DFT results

* stannite Cu2CdGeSe4 (space group I-42m), +1.6% uniaxial strain along [100], other dimensions held: PBEsol total energy per atom referenced to zero strain 1.556 meV per atom, uniaxial stress (tension positive) 1.371 GPa
* tetragonal Au2Bi2O2SSe (space group P4mm), in the unit cell of Ag2Bi2O2SSe: r2SCAN+D3(BJ) softest optical mode frequency at q = 0 (negative if unstable) -124.8 cm^-1